Relaxed structures from a DFT study of these cases:
- B on Si's site with added H near the interface of SiO2 on Si(001) (model 2)
- B on Si's site near the interface of SiO2 on Si(001) (model 2)

They can include metastable forms and reference structures, such as a clean host or a free molecule. Learned potentials proposed many of the starting structures, and made any amorphous part.

A periodic cell (BH7O84Si166), relaxed in r2SCAN:
258
Lattice="12.1738 0 0 0 12.1738 0 0.0833 -0.0539 29.9199" pbc="T T T"
H 12.086 8.19 0.062
Si 9.036 6.957 0.217
Si 7.009 10.756 0.545
Si 4.068 5.248 0.672
O 7.818 7.943 0.662
Si 0.904 0.421 0.824
O 8.565 5.584 0.935
H 3.491 1.238 1.118
Si 10.024 3.02 1.098
O 3.806 6.797 1.059
Si 11.129 7.766 1.099
O 2.011 11.431 1.143
Si 4.877 1.763 1.225
Si 12.161 4.106 1.23
Si 10.88 11.655 1.266
Si 7.281 8.848 1.943
O 2.943 9.106 1.885
Si 6.113 0.058 2.217
Si 8.697 4.601 2.241
Si 1.097 2.344 2.307
Si 4.703 3.764 2.375
Si 3.496 7.656 2.415
Si 9.882 1.16 2.484
Si 12.016 6.078 2.471
Si 10.955 9.665 2.472
Si 2.475 10.572 2.457
Si 6.701 4.282 3.544
Si 5.545 8.006 3.504
Si 7.891 0.673 3.641
Si 8.992 9.199 3.627
Si 4.316 11.502 3.617
Si 2.921 3.015 3.686
Si 1.755 6.688 3.712
Si 10.233 5.473 3.829
Si 0.597 10.236 3.832
Si 11.606 1.824 3.88
Si 6.088 6.138 4.902
Si 3.638 1.17 4.978
Si 7.267 2.486 5
Si 4.897 9.719 5.018
Si 8.449 11.006 5.023
Si 2.35 4.848 5.055
Si 9.597 7.365 5.054
Si 12.177 12.118 5.135
Si 10.93 3.668 5.163
Si 1.177 8.444 5.173
Si 4.247 5.491 6.313
Si 1.852 0.576 6.419
Si 5.443 1.836 6.357
Si 9.071 3.047 6.434
Si 7.813 6.719 6.413
Si 11.458 7.909 6.443
Si 3.058 9.107 6.405
Si 6.661 10.367 6.408
Si 10.288 11.556 6.413
Si 0.575 4.284 6.49
Si 6.043 0.013 7.745
Si 4.833 3.667 7.72
Si 3.634 7.287 7.746
Si 9.691 1.209 7.776
Si 1.207 2.41 7.773
Si 8.456 4.887 7.771
Si 12.1 6.106 7.82
Si 7.242 8.548 7.781
Si 10.894 9.751 7.795
Si 2.433 10.932 7.777
Si 7.863 0.594 9.116
Si 11.545 1.793 9.126
Si 3.018 3.052 9.124
Si 6.638 4.259 9.125
Si 1.788 6.735 9.124
Si 5.417 7.937 9.13
Si 9.072 9.139 9.147
Si 0.575 10.363 9.13
Si 4.234 11.579 9.129
Si 10.277 5.479 9.156
Si 12.161 -0.008 10.541
Si 3.608 1.211 10.5
Si 7.211 2.392 10.469
Si 10.907 3.618 10.46
Si 2.393 4.895 10.459
Si 6.048 6.116 10.462
Si 9.7 7.331 10.506
Si 1.175 8.558 10.509
Si 4.809 9.765 10.501
Si 8.488 10.973 10.509
Si 9.066 2.949 11.772
Si 0.553 4.28 11.798
Si 4.229 5.51 11.81
Si 7.861 6.742 11.83
Si 6.637 10.397 11.834
Si 1.819 0.609 11.924
Si 5.399 1.815 11.888
Si 11.522 7.947 11.881
Si 2.979 9.196 11.884
Si 10.33 11.53 11.9
Si 8.428 4.8 13.024
Si 9.685 1.181 13.227
Si 1.244 2.517 13.181
Si 4.784 3.683 13.19
Si 12.107 6.088 13.176
Si 3.582 7.329 13.153
Si 7.285 8.618 13.183
Si 5.979 -0.023 13.273
Si 10.933 9.729 13.34
Si 2.388 10.956 13.373
Si 10.184 5.394 14.384
Si 11.576 1.888 14.464
Si 6.674 4.251 14.461
Si 1.821 6.577 14.511
Si 5.435 7.99 14.455
Si 7.83 0.548 14.589
Si 2.958 3.321 14.621
Si 9.054 9.178 14.677
Si 0.565 10.333 14.795
Si 4.218 11.549 14.78
B 2.445 5.02 15.672
Si 6.19 6.175 15.698
Si 9.186 7.048 15.715
Si 7.391 2.48 15.84
Si 11.012 3.721 15.83
Si 3.627 1.417 15.914
Si 12.135 0.189 15.98
Si 1.2 8.334 16.018
Si 4.866 9.575 16.127
Si 8.47 11.011 16.128
O 7.693 6.636 16.34
Si 0.728 4.82 16.833
Si 3.97 5.961 16.772
O 10.289 7.079 16.919
Si 10.1 0.284 17.202
Si 5.551 1.993 17.175
Si 9.371 2.626 17.165
Si 1.752 1.066 17.297
Si 11.882 6.993 17.309
Si 3.227 8.213 17.282
Si 6.787 9.96 17.537
O 5.275 3.316 18.11
O 5.995 0.848 18.238
H 2.111 0.08 18.343
Si 1.304 3.186 18.371
Si 4.358 4.557 18.539
O 9.107 3.338 18.645
O 10.633 9.925 18.722
O 11.715 7.464 18.873
O 3.041 8.443 18.913
Si 5.987 11.594 18.989
O 2.877 3.742 19.099
Si 10.654 11.478 19.226
Si 7.493 8.437 19.348
O 9.063 7.949 19.406
O 6.47 7.156 19.513
Si 10.597 8.488 19.468
O 4.485 11.363 19.573
O 0.547 3.081 19.801
O 12.133 11.815 19.838
H 2.916 3.529 20.045
O 4.89 5.08 19.968
Si 8.938 3.086 20.233
O 6.947 11.647 20.294
O 9.589 11.72 20.437
O 8.065 1.763 20.485
Si 3.018 8.323 20.527
Si 5.513 6.436 20.616
H 7.283 9.235 20.574
O 2.381 0.094 20.836
O 10.373 2.797 20.905
Si 8.205 0.22 20.956
O 8.256 4.348 20.985
O 4.252 7.374 21.017
O 11.166 8.779 20.956
Si 3.673 11.287 20.963
O 1.582 7.805 21.061
Si 0.8 -0.008 21.179
Si 11.942 2.806 21.192
O 3.208 9.77 21.201
O 0.279 1.399 21.775
Si 0.124 7.944 21.764
O 6.374 5.938 21.896
O 11.686 6.451 21.862
O 4.591 11.71 22.218
O 0.105 3.925 22.282
Si 7.361 4.71 22.296
O 0.649 11.043 22.302
H 8.154 0.105 22.415
O 6.554 3.367 22.728
Si 11.991 5.343 22.98
O 0.201 8.678 23.214
O 8.253 5.152 23.576
Si 12.236 10.255 23.569
O 1.147 5.817 23.739
Si 4.608 -0.008 23.765
O 4.951 1.563 23.766
O 10.708 10.752 23.784
Si 6.11 2.619 24.099
O 10.805 5.312 24.056
O 3.151 11.902 24.412
Si 9.422 4.764 24.636
O 5.72 11.389 24.624
O 7.344 1.836 24.809
O 9.576 3.153 24.75
O 8.209 10.623 24.775
O 0.946 10.565 24.895
O 3.24 5.194 24.994
O 5.604 6.345 24.954
O 6.316 8.871 24.957
Si 9.728 11.083 25.029
O 5.507 3.737 25.085
Si 1.661 5.404 25.201
O 9.667 0.522 25.251
Si 6.73 10.381 25.355
Si 8.836 1.899 25.452
Si 4.745 5.085 25.498
Si 2.385 11 25.508
O 0.969 3.98 25.601
Si 6.031 7.594 25.886
O 3.284 9.711 25.892
O 9.166 5.44 26.084
O 1.309 6.613 26.223
O 10.313 10.163 26.219
O 2.905 2.492 26.576
O 7.356 7.239 26.739
O 0.444 1.559 26.812
Si 1.36 2.921 26.774
O 4.83 7.903 26.922
O 2.167 11.785 26.901
O 8.736 2.227 27.027
O 6.669 10.536 26.984
O 4.718 5.156 27.113
H 3.601 2.646 27.224
Si 8.254 6.017 27.292
Si 3.716 9 27.292
O 12.015 8.499 27.498
Si 1.09 7.432 27.608
Si 11.127 9.873 27.573
Si 0.898 0.241 27.676
O 7.284 4.807 27.784
O 12.011 11.207 27.842
O 2.418 8.304 27.955
O 5.405 2.918 28.092
O 1.089 3.706 28.144
Si 5.745 4.509 28.166
O 5.491 0.296 28.26
O 4.413 10.054 28.317
Si 5.827 10.87 28.361
O 9.266 0.157 28.497
Si 8.85 1.723 28.544
O 9.134 6.59 28.529
O 0.902 6.286 28.753
O 9.998 9.795 28.759
Si 5.838 1.672 29.051
O 1.245 0.76 29.174
O 7.432 1.819 29.308
Si 1.278 4.787 29.31
O 9.847 2.66 29.403
O 5.455 5.138 29.616
Si 9.377 11.097 29.585
O 2.853 4.703 29.748

A periodic cell (BH7O84Si166), relaxed in HSE06:
258
Lattice="12.1738 0 0 0 12.1738 0 0.0833 -0.0539 29.9199" pbc="T T T"
H 12.097 8.157 0.068
Si 9.043 6.932 0.219
Si 7.031 10.738 0.553
Si 4.111 5.252 0.678
O 7.835 7.915 0.688
Si 0.932 0.401 0.84
O 8.598 5.56 0.948
Si 10.053 3.003 1.113
O 3.904 6.8 1.088
Si 11.141 7.74 1.106
H 3.524 1.22 1.177
Si 4.912 1.748 1.245
Si 0.013 4.091 1.234
O 2.046 11.424 1.17
Si 10.911 11.633 1.286
O 2.988 9.096 1.906
Si 7.313 8.836 1.959
Si 6.154 0.042 2.228
Si 1.13 2.333 2.308
Si 8.736 4.585 2.256
Si 4.744 3.755 2.377
Si 3.547 7.65 2.433
Si 9.925 1.143 2.501
Si 12.046 6.061 2.479
Si 10.991 9.64 2.483
Si 2.515 10.558 2.473
Si 5.59 8.002 3.529
Si 6.739 4.263 3.552
Si 9.03 9.181 3.637
Si 4.36 11.488 3.628
Si 7.933 0.652 3.652
Si 2.96 3.001 3.683
Si 1.794 6.672 3.71
Si 10.273 5.454 3.841
Si 0.635 10.213 3.842
Si 11.65 1.808 3.889
Si 6.133 6.12 4.906
Si 3.682 1.159 4.979
Si 7.309 2.467 5.004
Si 4.944 9.712 5.035
Si 8.494 10.986 5.032
Si 2.393 4.833 5.054
Si 9.64 7.346 5.061
Si 0.049 12.099 5.141
Si 10.973 3.649 5.171
Si 1.226 8.422 5.179
Si 4.293 5.472 6.311
Si 1.901 0.556 6.421
Si 5.487 1.817 6.36
Si 9.113 3.023 6.436
Si 7.857 6.694 6.415
Si 11.505 7.884 6.445
Si 3.107 9.087 6.414
Si 6.71 10.352 6.421
Si 10.336 11.532 6.418
Si 0.622 4.266 6.491
Si 4.885 3.651 7.717
Si 3.686 7.262 7.749
Si 6.092 0 7.752
Si 9.734 1.184 7.774
Si 1.258 2.392 7.769
Si 8.502 4.862 7.771
Si 12.149 6.084 7.823
Si 7.286 8.52 7.779
Si 10.947 9.724 7.796
Si 2.489 10.914 7.782
Si 7.91 0.579 9.125
Si 11.592 1.769 9.109
Si 3.076 3.029 9.114
Si 6.688 4.238 9.13
Si 1.842 6.706 9.123
Si 5.47 7.906 9.137
Si 9.117 9.106 9.133
Si 0.633 10.333 9.127
Si 4.294 11.553 9.139
Si 10.322 5.452 9.152
Si 10.956 3.589 10.448
Si 3.67 1.195 10.494
Si 7.269 2.384 10.484
Si 2.454 4.864 10.453
Si 6.107 6.089 10.476
Si 9.745 7.304 10.497
Si 1.239 8.527 10.506
Si 4.868 9.73 10.51
Si 8.524 10.934 10.489
Si 0.036 12.143 10.516
Si 9.13 2.94 11.789
Si 0.611 4.235 11.769
Si 4.286 5.476 11.816
Si 7.922 6.717 11.848
Si 6.698 10.356 11.848
Si 10.367 11.5 11.847
Si 1.871 0.583 11.889
Si 5.457 1.794 11.897
Si 11.57 7.92 11.853
Si 3.045 9.152 11.894
Si 8.538 4.805 13.064
Si 12.185 6.056 13.118
Si 9.716 1.123 13.19
Si 1.286 2.471 13.158
Si 4.847 3.663 13.209
Si 3.654 7.283 13.178
Si 7.365 8.586 13.222
Si 10.989 9.72 13.284
Si 2.432 10.939 13.334
Si 6.025 12.114 13.267
Si 11.611 1.78 14.407
Si 10.332 5.389 14.415
Si 6.776 4.192 14.47
Si 1.848 6.541 14.482
Si 5.504 7.966 14.501
Si 7.878 0.503 14.578
Si 2.999 3.252 14.608
Si 9.168 9.164 14.683
Si 0.599 10.325 14.725
Si 4.244 11.52 14.748
B 2.44 4.961 15.61
Si 6.544 6.205 15.629
Si 11.061 3.589 15.75
Si 9.521 7.102 15.801
Si 3.636 1.352 15.916
Si 7.431 2.417 15.856
Si 1.135 8.321 15.92
Si 12.161 0.123 15.962
Si 4.841 9.553 16.119
Si 8.502 10.979 16.134
O 7.971 6.635 16.34
H 5.359 5.908 16.726
Si 0.824 4.482 16.766
Si 3.61 5.855 16.962
Si 11.542 7.219 17.119
Si 10.124 0.281 17.195
Si 5.541 2.012 17.163
Si 9.413 2.612 17.151
Si 1.791 0.874 17.307
Si 3.129 8.217 17.252
O 0.098 5.804 17.461
Si 6.735 9.992 17.521
O 5.291 3.422 17.949
H 2.178 11.909 18.176
O 5.941 0.913 18.286
Si 1.462 2.968 18.426
O 9.162 3.359 18.616
O 11.289 7.819 18.599
Si 4.167 4.341 18.665
O 2.983 8.482 18.87
O 10.117 10.117 18.971
Si 6.002 11.643 18.993
O 2.905 3.417 19.085
Si 10.559 11.633 19.323
Si 7.234 8.446 19.361
O 6.246 7.139 19.456
O 8.794 7.957 19.487
Si 10.27 8.622 19.528
O 0.377 3.009 19.637
O 4.539 11.338 19.617
O 12.109 11.728 19.825
O 4.828 4.971 19.989
Si 8.921 3.188 20.21
O 7.062 11.694 20.219
O 7.943 1.936 20.463
Si 2.926 8.312 20.481
Si 5.367 6.363 20.595
H 6.93 9.239 20.572
O 9.655 12.126 20.576
O 2.364 0.034 20.792
O 10.318 2.876 20.947
O 8.237 4.467 20.936
O 1.434 7.89 20.933
Si 8.158 0.422 20.976
O 4.071 7.266 20.974
O 10.993 8.733 20.959
Si 3.664 11.251 20.965
Si 0.785 -0.016 21.145
Si 11.915 2.818 21.101
O 3.213 9.726 21.182
O 0.255 1.405 21.681
Si 12.193 7.956 21.719
O 11.659 6.445 21.838
O 6.294 5.952 21.866
O 0.153 3.938 22.17
O 4.559 11.663 22.234
Si 7.336 4.763 22.262
O 0.627 11.079 22.308
H 7.998 0.298 22.426
O 6.589 3.393 22.719
Si 11.991 5.313 22.924
O 0.146 8.699 23.157
O 8.237 5.209 23.539
Si 12.225 10.266 23.558
O 4.975 1.552 23.707
O 1.119 5.795 23.726
Si 4.609 -0.011 23.762
O 10.705 10.766 23.805
O 10.797 5.249 23.989
Si 6.098 2.636 24.065
O 3.163 11.919 24.436
Si 9.398 4.784 24.595
O 5.723 11.393 24.624
O 9.512 3.176 24.748
O 7.303 1.866 24.839
O 8.206 10.614 24.788
O 0.966 10.538 24.869
O 5.44 3.742 25.025
O 3.207 5.24 25.017
O 5.59 6.348 24.953
O 6.308 8.872 24.964
Si 9.716 11.098 25.038
O 9.627 0.537 25.236
Si 1.623 5.413 25.195
Si 6.723 10.38 25.359
Si 8.803 1.915 25.456
Si 4.717 5.092 25.481
Si 2.385 11 25.503
O 0.954 3.989 25.626
Si 6.022 7.592 25.886
O 3.288 9.721 25.904
O 9.165 5.478 26.045
O 1.25 6.627 26.203
O 10.307 10.195 26.238
O 2.901 2.471 26.53
O 7.344 7.237 26.741
Si 1.372 2.921 26.777
O 0.442 1.572 26.852
O 4.82 7.895 26.919
O 2.144 11.782 26.892
O 8.749 2.214 27.04
O 6.658 10.535 26.987
O 4.723 5.128 27.096
H 3.608 2.612 27.163
Si 8.253 6.016 27.271
Si 3.713 8.993 27.293
O 12.008 8.51 27.509
Si 1.074 7.433 27.596
Si 11.124 9.884 27.583
Si 0.897 0.24 27.691
O 7.287 4.795 27.746
O 2.409 8.293 27.936
O 12.008 11.214 27.862
O 5.415 2.896 28.092
Si 5.755 4.488 28.142
O 1.174 3.7 28.161
O 5.485 0.275 28.291
O 4.419 10.029 28.331
Si 5.827 10.852 28.37
O 9.286 0.158 28.532
O 9.118 6.57 28.53
Si 8.86 1.718 28.556
O 0.902 6.28 28.737
O 10.005 9.796 28.773
Si 5.845 1.657 29.057
O 1.267 0.733 29.19
O 7.437 1.801 29.308
Si 1.301 4.797 29.315
O 9.846 2.654 29.425
O 5.469 5.114 29.594
Si 9.394 11.093 29.607
O 2.858 4.752 29.801

A periodic cell (BH7O84Si166, charge -1, net moment 1 μB), relaxed in HSE06:
258
Lattice="12.1738 0 0 0 12.1738 0 0.0833 -0.0539 29.9199" pbc="T T T"
H 12.092 8.152 0.067
Si 9.04 6.926 0.218
Si 7.026 10.734 0.554
Si 4.106 5.248 0.68
O 7.831 7.909 0.685
Si 0.93 0.398 0.839
O 8.596 5.553 0.946
Si 10.051 2.999 1.115
O 3.899 6.798 1.085
Si 11.138 7.736 1.107
H 3.524 1.216 1.174
Si 4.912 1.745 1.247
Si 0.01 4.088 1.238
O 2.044 11.42 1.167
Si 10.909 11.628 1.284
O 2.988 9.094 1.901
Si 7.312 8.83 1.96
Si 6.154 0.039 2.23
Si 1.13 2.329 2.309
Si 8.735 4.582 2.258
Si 4.743 3.753 2.377
Si 3.546 7.649 2.433
Si 9.925 1.138 2.502
Si 12.045 6.059 2.482
Si 10.99 9.637 2.484
Si 2.514 10.556 2.473
Si 5.59 8 3.528
Si 6.739 4.26 3.554
Si 9.029 9.177 3.638
Si 4.357 11.487 3.628
Si 7.935 0.647 3.653
Si 2.96 2.999 3.685
Si 1.795 6.673 3.712
Si 10.272 5.45 3.844
Si 0.635 10.212 3.843
Si 11.651 1.805 3.891
Si 6.134 6.119 4.906
Si 3.684 1.158 4.981
Si 7.31 2.463 5.005
Si 4.945 9.711 5.035
Si 8.496 10.982 5.036
Si 2.395 4.833 5.054
Si 9.641 7.343 5.064
Si 0.05 12.097 5.145
Si 10.974 3.645 5.175
Si 1.228 8.423 5.183
Si 4.296 5.471 6.312
Si 1.904 0.555 6.424
Si 5.49 1.814 6.362
Si 9.113 3.018 6.44
Si 7.857 6.691 6.417
Si 11.507 7.881 6.448
Si 3.111 9.088 6.417
Si 6.71 10.352 6.423
Si 10.339 11.527 6.423
Si 0.625 4.267 6.492
Si 4.893 3.65 7.716
Si 6.093 -0.002 7.759
Si 9.731 1.178 7.781
Si 1.264 2.396 7.77
Si 8.503 4.859 7.773
Si 12.153 6.083 7.828
Si 3.691 7.262 7.75
Si 7.284 8.519 7.779
Si 10.952 9.72 7.802
Si 2.498 10.917 7.787
Si 7.906 0.574 9.138
Si 11.594 1.773 9.104
Si 3.087 3.027 9.114
Si 6.692 4.238 9.135
Si 1.851 6.703 9.126
Si 5.473 7.904 9.143
Si 9.114 9.107 9.132
Si 0.646 10.327 9.13
Si 10.322 5.452 9.153
Si 4.3 11.554 9.156
Si 10.953 3.588 10.447
Si 3.682 1.205 10.508
Si 7.269 2.385 10.494
Si 2.475 4.862 10.452
Si 6.112 6.089 10.484
Si 9.736 7.305 10.494
Si 1.259 8.524 10.516
Si 4.87 9.723 10.522
Si 8.515 10.923 10.501
Si 0.044 12.147 10.502
Si 0.625 4.228 11.747
Si 9.126 2.953 11.799
Si 4.299 5.475 11.831
Si 11.569 7.927 11.832
Si 10.373 11.514 11.826
Si 1.873 0.579 11.885
Si 5.465 1.81 11.925
Si 7.922 6.72 11.86
Si 3.067 9.127 11.925
Si 6.694 10.329 11.875
Si 1.286 2.466 13.147
Si 8.528 4.813 13.082
Si 12.199 6.057 13.072
Si 9.719 1.126 13.183
Si 4.875 3.686 13.248
Si 3.701 7.264 13.229
Si 11.004 9.743 13.249
Si 7.345 8.557 13.267
Si 2.445 10.939 13.331
Si 6.024 12.107 13.269
Si 11.605 1.796 14.406
Si 10.367 5.389 14.372
Si 6.782 4.263 14.536
Si 1.836 6.531 14.457
Si 7.881 0.499 14.569
Si 2.984 3.264 14.595
Si 5.54 7.861 14.623
Si 9.198 9.188 14.644
Si 0.603 10.332 14.707
Si 4.251 11.51 14.757
B 2.312 4.926 15.575
Si 9.656 7.15 15.731
Si 7.402 2.41 15.83
Si 11.008 3.591 15.754
Si 12.159 0.129 15.948
Si 3.62 1.353 15.899
Si 6.662 6.196 15.891
Si 1.181 8.337 15.888
Si 4.842 9.534 16.131
Si 8.511 10.976 16.12
O 8.184 6.688 16.34
Si 0.759 4.48 16.754
Si 3.501 5.86 16.881
Si 5.521 2.012 17.145
Si 9.364 2.604 17.13
Si 11.61 7.258 17.082
Si 10.119 0.287 17.177
H 6.023 5.951 17.202
Si 3.134 8.181 17.24
Si 1.781 0.885 17.295
O 0.068 5.811 17.469
Si 6.745 9.993 17.511
O 5.287 3.419 17.925
H 2.162 11.917 18.165
O 5.919 0.912 18.272
Si 1.461 2.99 18.402
O 11.341 7.909 18.543
O 9.131 3.351 18.602
Si 4.154 4.392 18.563
O 2.98 8.491 18.859
O 2.913 3.438 19.027
O 10.06 10.136 19
Si 5.999 11.645 18.977
Si 10.539 11.647 19.311
O 8.829 7.917 19.434
Si 7.282 8.466 19.352
O 6.259 7.202 19.509
Si 10.282 8.627 19.491
O 0.406 3.019 19.649
O 4.537 11.329 19.611
O 12.091 11.717 19.82
O 4.822 5.018 19.899
Si 8.91 3.198 20.196
O 7.047 11.717 20.216
O 7.927 1.958 20.483
Si 2.918 8.309 20.461
O 9.649 -0.009 20.567
Si 5.351 6.374 20.573
H 7.066 9.283 20.566
O 2.351 0.03 20.785
O 10.316 2.895 20.923
O 8.233 4.477 20.934
O 1.429 7.883 20.927
O 10.989 8.717 20.936
Si 3.652 11.245 20.948
Si 8.146 0.438 20.97
O 4.056 7.268 20.98
Si 0.771 -0.018 21.131
Si 11.912 2.819 21.09
O 3.196 9.723 21.177
O 0.234 1.399 21.672
Si 12.186 7.947 21.698
O 11.655 6.434 21.831
O 6.25 5.921 21.859
O 0.137 3.921 22.188
Si 7.315 4.758 22.249
O 4.541 11.661 22.226
O 0.617 11.082 22.304
H 7.992 0.297 22.421
O 6.589 3.378 22.719
Si 11.977 5.306 22.919
O 0.13 8.693 23.141
O 8.211 5.21 23.534
Si 12.214 10.258 23.542
O 4.964 1.545 23.711
O 1.101 5.789 23.73
Si 4.596 -0.018 23.751
O 10.695 10.76 23.802
O 10.778 5.254 23.984
Si 6.09 2.628 24.062
O 3.152 11.914 24.435
Si 9.377 4.786 24.582
O 5.71 11.383 24.616
O 9.494 3.177 24.74
O 8.196 10.612 24.788
O 7.288 1.86 24.851
O 0.955 10.524 24.859
O 5.429 3.738 25.019
O 3.196 5.236 25.017
O 5.58 6.345 24.954
O 6.301 8.867 24.966
Si 9.707 11.096 25.031
O 9.619 0.536 25.23
Si 1.612 5.408 25.194
Si 6.712 10.377 25.354
Si 8.794 1.914 25.452
Si 4.707 5.087 25.476
Si 2.371 10.991 25.493
O 0.947 3.984 25.632
Si 6.011 7.588 25.887
O 3.276 9.714 25.9
O 9.149 5.476 26.037
O 1.242 6.622 26.205
O 10.298 10.196 26.235
O 2.892 2.462 26.54
O 7.331 7.233 26.747
Si 1.364 2.916 26.782
O 0.434 1.567 26.855
O 4.809 7.892 26.92
O 2.129 11.772 26.883
O 8.755 2.213 27.037
O 6.646 10.534 26.983
O 4.713 5.122 27.092
H 3.603 2.615 27.166
Si 8.243 6.011 27.269
Si 3.702 8.992 27.291
O 11.998 8.507 27.507
Si 1.065 7.43 27.596
Si 11.114 9.882 27.58
Si 0.89 0.234 27.689
O 7.278 4.789 27.744
O 2.399 8.292 27.937
O 11.998 11.209 27.863
O 5.405 2.892 28.091
Si 5.745 4.484 28.14
O 1.165 3.695 28.165
O 5.479 0.272 28.292
O 4.409 10.029 28.327
Si 5.819 10.849 28.369
O 9.281 0.155 28.532
O 9.111 6.562 28.528
Si 8.858 1.716 28.554
O 0.895 6.276 28.737
O 9.995 9.793 28.77
Si 5.84 1.654 29.058
O 1.265 0.725 29.187
O 7.432 1.802 29.299
Si 1.294 4.794 29.319
O 9.843 2.651 29.425
O 5.461 5.112 29.59
Si 9.389 11.091 29.608
O 2.853 4.75 29.8
